Computed values

crystal	system	functional	remark	result
amorphous phase of GeSe	reaction Ge-Ge + H2S → Ge-SH + H-Ge of one molecule with one Ge-Ge bond, TS, typical 2.72 Å Ge–Ge bond with attacked Ge (2 Se, 1 Ge) and leaving Ge (2 Se, 2 Ge, angles to the bond 114°, 115°, 127°)	r2SCAN+rVV10	a learned potential made the glass	imaginary wavenumber with the rest of the glass held still 423 cm-1; distance from the attacked Ge to the leaving Ge 3.10 Å; distance from the attacked Ge to the molecule's S 2.46 Å; distance from the molecule's S to the transferred H 1.62 Å; distance from the leaving Ge to the transferred H 1.76 Å
hydrogenated amorphous SiC with 42 atomic percent hydrogen (simulated as Si40C44H60)	reaction Si-C + HBr → Si-Br + H-C of one molecule with one Si-C bond, representative Si–C bond of 1.88 Å, attacked Si 4-coordinated by C, leaving C bonded to 2 H and 2 Si at 107°, 108° and 111° to the bond, transition state	r2SCAN+rVV10	the glass is a bond-switching model; a higher saddle may lie on the way	imaginary wavenumber with the rest of the glass held still 139 cm-1; distance from the attacked Si to the leaving C 2.99 Å; distance from the attacked Si to the molecule's Br 2.60 Å; distance from the molecule's Br to the transferred H 2.35 Å; distance from the leaving C to the transferred H 1.09 Å